| Formula | Case | Method | Remark | Ru 3d5/2 core-level shift with respect to the substrate line [eV] |
|---|---|---|---|---|
| clean RuAl(110) | surface Ru atom (bonded to 6 Al and 4 Ru, and to Cl of the adsorbate; 0.1 Å above the adsorbate-free surface's top heavy atom; one of 2 alike) beside reacted AlMeCl2 (split into CH3AlCl (on Ru) and Cl (on Al and Ru)), surface coverage 1.00 nm⁻² | PBEsol ΔSCF on r2SCAN+rVV10 geometries | its lab check passed, but had no case like this; other products may be lower | -0.03 |